{"formula": "amorphous InGaZnO4 of low density (5.53 g/cm³)", "case": "In atom (with a share of the trapped electrons; neighbours O at 2.13, 2.15, 2.19 and 2.35 Å; nearest metal In at 3.10 Å; 1.92 Å from the defect) at an O vacancy (charge 0; the missing O was bonded to 2 In and 2 Zn; nearest metals In at 1.6 Å, In at 1.9 Å, Zn at 2.4 Å, Zn at 3.1 Å and Ga at 3.6 Å)", "xc": "r²SCAN ΔSCF", "remark": "not checked against measurements; a learned potential made the glass", "core-level In 3d binding-energy shift (relative to its element's mean in the defect-free film) [eV]": -0.20}
{"formula": "OH-terminated amorphous SiO2 (4.1 OH nm⁻²)", "case": "reaction O-[C3H9Si]* + MoO2Cl2 → O-MoOCl2(O[C3H9Si])* at a full inhibitor layer of (diethylamino)trimethylsilane (bound by SiMe3(NEt2) + H* → SiC3H9* + C4H11N; 2.8 per nm²), at a gas pressure of 10 Pa, in a 1.45 nm² simulation cell", "xc": "transition-state theory on HSE06-D3(BJ)//r²SCAN+rVV10", "remark": "not checked against measurements; one patch of a glass that a learned potential made; the product can fall back, so it assumes a further step that takes 1 s; the slab has a lower form; with estimated vibrations", "log10 of the net rate per site in s⁻¹, ignoring competing reactions (250 °C)": -12.0, "log10 of the net rate per site in s⁻¹, ignoring competing reactions (400 °C)": -12.6, "log10 of the net rate per site in s⁻¹, ignoring competing reactions (550 °C)": -12.9}
{"formula": "glassy Ga2O3", "case": "O atom (bonded to 3 Ga; 3.02 Å from the defect) at an O vacancy holding two H (charge 0; as two H on metals; the missing O was bonded to 3 Ga; nearest metals Ga at 1.7 Å, Ga at 1.9 Å, Ga at 2.1 Å, Ga at 2.9 Å and Ga at 3.2 Å)", "xc": "r2SCAN meta-GGA", "remark": "such values missed their lab check; a learned potential made the glass", "quadrupole coupling C_Q of ¹⁷O [MHz]": 6.22, "field-gradient asymmetry η": 0.37}
{"formula": "bare Ru(0001) slab", "case": "inhibitor layer of CF3COOH (bound by CF3COOH → C2O2F3* + ½ H2), supercell area of 1.57 nm²", "xc": "RPBE//r²SCAN+rVV10", "remark": "r2SCAN+rVV10 missed its lab check on layers' densities and losses", "reaction energy per added molecule (from 0 to 0.6 per nm²) [eV]": -0.60, "reaction energy per added molecule (from 0.6 to 1.3 per nm²) [eV]": -0.48, "reaction energy per added molecule (from 1.3 to 1.9 per nm²) [eV]": -0.48, "reaction energy per added molecule (from 1.9 to 2.5 per nm²) [eV]": -0.45, "reaction energy per added molecule (from 2.5 to 3.8 per nm²) [eV]": -0.43, "reaction energy per added molecule (from 3.8 to 4.4 per nm²) [eV]": -0.35}
{"formula": "OH-terminated amorphous HfO2 (6.7 OH nm⁻²)", "case": "reaction MoO2Cl2 → MoO2Cl* + Cl* at a full inhibitor layer of (dimethylamino)trimethylsilane (bound by SiMe3(NMe2) + H* → SiC3H9* + C2H7N; 2.5 per nm²), less one molecule per cell,, supercell area of 1.19 nm²", "xc": "HSE06-D3(BJ)//r²SCAN+rVV10", "remark": "not checked against measurements; one patch of a glass that a learned potential made", "reaction energy (from the separated reactants to the adsorbed products) [eV]": -1.96}
{"formula": "atomic F adsorbed on Mo(110), with half a layer of O in threefold hollows (2×1)", "case": "0.89 adsorbates per nm²", "xc": "r²SCAN+rVV10", "net Bader charge on the adsorbate [e]": -0.71, "work function change on adsorption [eV]": 0.15, "magnitude of the adsorbate's Hirshfeld spin moment [μB]": 0.00}
{"formula": "amorphous hydrogenated silicon carbonitride (a-SiCN:H) containing 39 at.% hydrogen (Si36N22C28H54 model)", "case": "reaction Si-C + H2 → Si-H + H-C of one molecule with one Si-C bond, at one 1.89 Å bond picked for a low product, with the attacked Si bonded to 1 H, 1 N and 2 C, and the leaving C to 1 H and 3 Si at angles of 90°, 110° and 146° to the bond, at the transition state", "xc": "r²SCAN+rVV10", "remark": "the glass is a bond-switching model", "Bader charge of the attacked Si [e]": 2.80, "Bader charge of the leaving C [e]": -1.80, "Bader charge of the molecule's attacking H [e]": -0.57, "Bader charge of the transferred H [e]": 0.18}
{"formula": "a-InGaZnO (In:Ga:Zn = 3:1:1)", "case": "O atom (bonded to 3 In and 1 Zn at 2.04 to 2.20 Å), quenched, defect-free, sample ID 1", "xc": "r²SCAN with semicore states", "remark": "such values missed their lab check; a learned potential made the glass", "quadrupole coupling C_Q of ¹⁷O [MHz]": 1.62}
{"formula": "pristine (-111) facet of m-ZrO2", "case": "surface O atom (bonded to H and 2 Zr; 0.1 Å above the adsorbate-free surface's top heavy atom) beside reacted HF (split into F (on Zr) and H (on O)), adsorbate coverage of 0.75 per nm²", "xc": "PBEsol ΔSCF on r²SCAN+rVV10 geometries", "remark": "its lab check passed, but had no case like this; other products may be lower", "core-level O 1s binding energy (from the vacuum level of the adsorbate-free surface, calibrated to one measured line) [eV]": 536.94, "core-level O 1s binding-energy shift (relative to the substrate's own line) [eV]": 1.60}
{"formula": "a-InGaZnO (In:Ga:Zn = 2:1:1)", "case": "O atom (bonded to 2 In and 1 Ga; 2.55 Å from the defect) at interstitial H (charge -1; as H on metal; nearest metals Zn at 1.7 Å, In at 2.0 Å, Ga at 2.7 Å, In at 3.2 Å and In at 3.3 Å)", "xc": "r2SCAN meta-GGA", "remark": "not checked against measurements; a learned potential made the glass; usually not the lowest form at this charge; without the cell's charged background, about 0.2 eV higher per unit of positive charge; with the core hole its sign may differ", "initial-state O 1s binding-energy shift (relative to its element's mean in the defect-free film) [eV]": -0.30, "initial-state O 1s binding-energy shift (relative to the same atom without the defect) [eV]": -0.08}
{"formula": "Si(110) surface with each topmost Si atom capped by one hydrogen atom", "case": "reaction Si-H* + SiHCl3 → Si-SiHCl2* + HCl, supercell area of 1.25 nm²", "xc": "optB88-vdW//r²SCAN+rVV10", "remark": "not checked against measurements", "reaction energy (from the separated reactants to the adsorbed products) [eV]": 0.42, "reaction energy (from the separated reactants to the separated products) [eV]": 0.69, "reaction energy (from the separated reactants to the separated products, with the surface annealed) [eV]": 0.58, "desorption energy of the gaseous product [eV]": 0.27}
{"formula": "slab model of the orthorhombic Pca21 Hf0.5Zr0.5O2 (101) surface (free-standing, 8 cation layers)", "case": "polar axis c, Hf and Zr in alternate planes, at -3% biaxial strain, with 1 × (OH⁻ added on the positive face and H⁺ added on the negative face) per 35 Å² cell", "xc": "one-shot HSE06 on r²SCAN+rVV10 orbitals and geometries", "remark": "not checked against measurements; rough, as the bare film leaves this phase", "energy change from the bare film (per pair of charges put on the faces, taking up H2O, negative if favorable) [eV]": -2.387}
{"formula": "O adatom on the Ir(211) surface with an initial O areal density of 3.7 nm⁻²", "case": "A = 1.09 nm²", "xc": "rev-vdW-DF2", "net Bader charge on the adsorbate [e]": -0.75, "work function change on adsorption [eV]": 0.10, "highest harmonic wavenumber of the adsorbate [cm-1]": 505}
{"formula": "amorphous Al2O3 on amorphous InGaZn4O7", "case": "Al atom (bonded to 6 O at 1.81 to 2.02 Å; 2.1 Å into the amorphous Al2O3 from the interface) in a stack", "xc": "r²SCAN ΔSCF on HSE06 geometries", "remark": "atoms' shifts narrowly missed their lab check; one small model of the interface; the frozen core made Al's shifts 12% off in test molecules", "core-level Al 2p binding-energy shift (relative to the mean line inside the amorphous Al2O3) [eV]": -0.43}
{"formula": "the reaction Al(Me-amd)I* → Al(Me-amd)* + I* on Al/Ir-terminated IrAl(110)", "case": "Me-amd: N,N'-dimethylacetamidinate", "xc": "r²SCAN+rVV10//rev-vdW-DF2", "remark": "the same calculation in rev-vdW-DF2 missed its lab check", "activation barrier from the adsorbed reactant [eV]": 0.10}
{"formula": "Ta vacancy on Al/Ta-terminated D022 Al3Ta(112)", "case": "bulk-terminated surface", "xc": "RPBE + transition-state theory with r²SCAN vibrations", "remark": "the same calculation in r2SCAN missed its lab check on pure metals' adatoms; uses lower magnetic states in which it wasn't relaxed", "log10 of the defect's own diffusion coefficient in cm²/s at 300 °C (along [11-1])": -46.0, "log10 of the surface mass-transport diffusivity δD in cm³/s at 100 °C (along [11-1], stoichiometric crystal)": -81.9, "log10 of the surface mass-transport diffusivity δD in cm³/s at 300 °C (along [11-1], stoichiometric crystal)": -55.8, "log10 of the surface mass-transport diffusivity δD in cm³/s at 400 °C (along [11-1], stoichiometric crystal)": -48.6}
{"formula": "a 3-atom In cluster on monolayer h-BN", "case": "lowest heaped or upright form", "xc": "r²SCAN+rVV10", "shortest In-In distance within the cluster [Å]": 2.91, "shortest distance to a surface N atom [Å]": 3.42, "net Bader charge on the cluster [e]": 0.06, "net Hirshfeld spin moment on the cluster [μB]": 2.7, "adhesion energy against the free cluster frozen in this shape (positive if bound) [eV]": 0.36}
{"formula": "the reaction SiH2OCH(CH2N(CH3)2)(CH3)* → dmap* + SiH2* on Ni/Si-terminated NiSi(010) (axes b < a < c)", "case": "dmap: 1-dimethylamino-2-propoxide", "xc": "harmonic transition-state theory on optB88-vdW//rev-vdW-DF2", "remark": "the same calculation in rev-vdW-DF2 missed its lab check on barriers", "log10 of the forward rate constant in s⁻¹ (200 °C)": 12.4, "log10 of the forward rate constant in s⁻¹ (300 °C)": 12.5, "log10 of the forward rate constant in s⁻¹ (400 °C)": 12.6, "log10 of the backward rate constant in s⁻¹ (300 °C, per site at unit coverages)": 5.6}
{"formula": "isolated Li⁰–As⁰ atom pair", "case": "pair energy minus the sum of the isolated-atom energies, lowest state found", "xc": "scalar-relativistic ωB97M-V", "remark": "not checked against measurements", "interaction energy (0.8 Å apart) [eV]": 49.59, "interaction energy (0.9 Å apart) [eV]": 31.70, "interaction energy (1 Å apart) [eV]": 21.03, "interaction energy (1.1 Å apart) [eV]": 14.35, "interaction energy (1.2 Å apart) [eV]": 9.952, "interaction energy (1.3 Å apart) [eV]": 6.947}
{"formula": "amorphous In-Ga-Zn oxide (In:Ga:Zn = 2:1:2)", "case": "O atom (bonded to 3 In and 1 Zn; 2.46 Å from the defect) at an O vacancy (charge +2; the missing O was bonded to 2 In, 1 Ga and 1 Zn; nearest metals Ga at 2.1 Å, Zn at 2.4 Å, In at 2.4 Å, In at 2.6 Å and Ga at 3.2 Å)", "xc": "r2SCAN meta-GGA", "remark": "such values missed their lab check; a learned potential made the glass", "quadrupole coupling C_Q of ¹⁷O [MHz]": 3.33, "field-gradient asymmetry η": 0.63}
{"formula": "gas-phase fragmentation of Mn(O2CH) into atomic manganese and O2CH", "xc": "ωB97M-V//ωB97X-D3(BJ)", "remark": "not checked against measurements", "bond dissociation energy at 0 K [eV]": 3.62}
{"formula": "cleavage of the Si–Si bond in the Si cluster model SiH2(OH)-SiH(SiH3)2 by aqueous F⁻", "case": "with 3 extra explicit water molecules and 1 M etchant, via an associative route", "xc": "ωB97M-V/SMD//B3LYP-D4", "remark": "this method missed its lab check; the change with temperature is unreliable", "Gibbs energy barrier at 80 °C (largest rise from the reactants or any minimum reached first) [kJ/mol]": 47.1, "log10 of the Eyring rate per bond in s⁻¹ (80 °C, 1 mol/L of etchant)": 5.9}
{"formula": "2H-MoS2 (P63/mmc) with V on 12.5% of the Mo sites (2.3×10²¹ cm⁻³)", "case": "bulk layered crystal, periodic array of neutral dopants, at the undoped r2SCAN+rVV10 lattice, no spin-orbit coupling", "xc": "r²SCAN on r²SCAN+rVV10 geometries", "remark": "not checked against measurements", "Fermi level below the valence band edge (undoped host with as many holes in rigid bands) [eV]": 0.709, "density of states at the Fermi level (undoped host with as many holes in rigid bands) [per eV per cm³]": 8.5e+21}
{"formula": "OH-terminated amorphous TiO2 (4.1 OH nm⁻²)", "case": "tricarbonyl(trimethylenemethane)ruthenium adsorbed on a full inhibitor layer of pyridine (bound by pyridine + H* → C5H6N*; 1.4 per nm²), supercell area of 1.46 nm²", "xc": "ωB97M-V//r²SCAN+rVV10", "remark": "not checked against measurements; one patch of a glass that a learned potential made; the reference layer relaxed to a lower form", "molecular adsorption energy (negative if bound) [eV]": -0.79}